DFT results

Compound, Space group, Case, Theory, Result, measured
AgYF4, R-3m, -, PBEsol, ρ 5.258 g/cc; average nearest-neighbor distance 2.265 Å; lattice parameter a 3.914 Å; cell length c 19.48 Å; mean bond length at the Ag site for 6-fold coordination 2.511 Å, -
IrAlMo₆, Pm-3, periodic 1/1 multilayer, PET-MAD-S 1.6 (machine-learned potential), bulk modulus K 198 GPa, -
IrPd, P-3m1, periodic 2/2 multilayer, PET-OMAD-S (machine-learned potential), formation energy 0.08 eV/atom, -
ScYO₃, P6₃/mmc, -, PBE, lattice parameter a 3.579 Å; cell length c 12.38 Å; ρ 4.399 g/cc; average nearest-neighbor distance 2.116 Å; mean bond length at the Y site for 6-fold coordination 2.305 Å, "ScYO3 (perovskite, Pnma): density = 4.931 g/cm³ (from unit-cell volume)"
PbGeSe₂Te, -, "2D sheet, two monolayers stacked with a 180° twist, selenium above tellurium", rVV10, electronic density of states near the Fermi level (within about 0.2 eV) 0.756 states/eV per atom; interlayer binding energy of the bilayer 0.472 J m⁻², -
GaInNAs, Pc, periodic 2/2 multilayer, MACE-MPA-0 (machine-learned potential), formation energy -0.03 eV/atom, -
Ge₃Sn, P3m1, -, r2SCAN, calculated energy band gap 0.00 eV, -
GaAlAsP, Pm, 1 + 1 superlattice, PBEsol, "ρ 3.916 g/cc; average nearest-neighbor distance 2.384 Å; lattice parameter a 6.452 Å; length of lattice vector b 3.923 Å; cell length c 6.788 Å; ∠(a, c) of the conventional cell 90.00 deg", -